Computed values

Compound; System; Theory; Remark; Result
amorphous InGaZnO4; hydroxyl's O at interstitial H (charge +1); HSE06 ΔSCF on r2SCAN geometries; "a learned potential made the glass; some sites aren't minima in HSE06; some sites include a lasting rearrangement of the glass"; site-to-site variation (1σ) in the O 1s core-level shift across 66 sites 0.45 eV
amorphous In-Ga-Zn-O (In:Ga:Zn = 3:1:1); O atom (of those within 4 Å) whose 1s level changes most at an O vacancy (charge +2); HSE06 ΔSCF on r2SCAN geometries; "not checked against measurements; a learned potential made the glass; some sites aren't minima in HSE06; some sites include a lasting rearrangement of the glass"; site-to-site variation (1σ) in the O 1s core-level shift across 34 sites 0.37 eV
amorphous In-Ga-Zn oxide (In:Ga:Zn = 2:3:1); O atom (of those within 4 Å) whose 1s level changes most at an O vacancy (charge +2); LAK ΔSCF on r2SCAN geometries; "not checked against measurements; a learned potential made the glass; some sites include a lasting rearrangement of the glass"; site-to-site variation (1σ) in the O 1s core-level shift across 36 sites 0.49 eV
amorphous In-Ga oxide (In:Ga = 1:2); O atom (of those within 4 Å) whose 1s level changes most at an O vacancy (charge +2); r2SCAN ΔSCF; "not checked against measurements; a learned potential made the glass; some sites include a lasting rearrangement of the glass"; site-to-site variation (1σ) in the O 1s core-level shift across 37 sites 0.42 eV
amorphous In-Ga-Zn oxide (In:Ga:Zn = 3:2:1); O atom (of those within 4 Å) whose 1s level changes most at an O vacancy holding one H (charge +1); LAK ΔSCF on r2SCAN geometries; "not checked against measurements; a learned potential made the glass; some sites include a lasting rearrangement of the glass"; site-to-site variation (1σ) in the O 1s core-level shift across 25 sites 0.56 eV
In2O3 in the amorphous phase; "hydroxyl's O at interstitial H (charge -1; with two electrons trapped on metals)"; r2SCAN ΔSCF; "a learned potential made the glass; most sites may ionize in a larger cell; some sites aren't minima in HSE06; most sites include a lasting rearrangement of the glass; most sites are probably less stable than at charge +1"; site-to-site variation (1σ) in the O 1s core-level shift across 35 sites 0.37 eV
amorphous indium gallium oxide with an atomic In:Ga ratio of 3:1; "hydroxyl's O at interstitial H (charge -1; with two electrons trapped on metals)"; r2SCAN ΔSCF; "a learned potential made the glass; most sites may ionize in a larger cell; some sites aren't minima in HSE06; some sites include a lasting rearrangement of the glass; most sites are probably less stable than at charge +1"; site-to-site variation (1σ) in the O 1s core-level shift across 32 sites 0.45 eV
amorphous gallium zinc oxide with an atomic Ga:Zn ratio of 1:1; hydroxyl's O at an O vacancy holding two H (charge +2); LAK ΔSCF on r2SCAN geometries; "a learned potential made the glass; some sites include a lasting rearrangement of the glass"; site-to-site variation (1σ) in the O 1s core-level shift across 8 sites 0.28 eV
amorphous In-Ga-Zn-O (In:Ga:Zn = 3:1:2); O atom (of those within 4 Å) whose 1s level changes most at interstitial H (charge -1); HSE06 ΔSCF on r2SCAN geometries; "not checked against measurements; a learned potential made the glass; some sites aren't minima in HSE06; some sites include a lasting rearrangement of the glass; most sites probably have a lower form"; site-to-site variation (1σ) in the O 1s core-level shift across 28 sites 0.34 eV